Simulation summary

Crystal  Space group  Case  Functional  Remark  Result
CuPtF6  P-31c  -  SevenNet-0 (machine-learned potential)  -  elastic constant C44 11.67 GPa; Poisson's ratio (Hill average) 0.353; longitudinal speed of sound in a polycrystal 2.938 km/s; transverse speed of sound in a polycrystal 1.400 km/s; elastic Debye temperature 200.6 K
cubic CuSc  No. 221  using the ScAg cell parameters  PET-OMAD-S (machine-learned potential)  without LO-TO splitting  highest zone-center phonon frequency 138 cm-1